DFT results

## CeCoGe3 (I4mm), (100) surface, 4.3 Å film
PBEsol results
specific surface energy: 1.26 J m⁻²

## V3Se4 (010) (C2/m, No. 12), 8.3 Å thick film
SevenNet-l3i5 (machine-learned potential) results
remark: not the ground state
specific surface energy: 0.70 J m⁻²

## Pd3AuCu (C2/c), (001) surface, 6.7 Å film
EAM (force field) results
specific surface energy: 1.40 J m⁻²

## HfTiNbSi6 (110) (Imm2, No. 44), 9.1 Å thick film
r2SCAN+SOC results
remark: doubtful: it includes the strain energy of another functional's geometry
specific surface energy: 1.54 J m⁻²